Simulation summary

MgCoF₆ (space group R3̄)
functional: r²SCAN+U
Pugh's ductility index (B/G): 1.05
longitudinal wave velocity: 5.03 km s⁻¹
transverse elastic wave velocity vt: 3.26 km s⁻¹
average speed of sound: 3.57 km s⁻¹
Debye temp.: 476 K
κ_min: 1.3 W/m·K

Zr₅S₂ (space group C2/c)
functional: r2SCAN
ε″ (interband, 3 eV): 14
ε″ (interband, 5 eV): 7.0

Fe₄B₃ (space group Pnma)
functional: r2SCAN
ρ × λ (worst axis): 36.1 ×10⁻¹⁶ Ω m²
current spin polarization: 16 %

Sc₃Ni₄Zn (space group R3̄m)
functional: r2SCAN
principal EFG component Vzz at the Zn site: 0.17 ×10²¹ V/m²
zinc electric field gradient (EFG) asymmetry parameter: 0.00
size of the Zn NMR quadrupolar coupling CQ: 0.511 MHz
maximum zinc nuclear quadrupole resonance (NQR) frequency: 0.153 MHz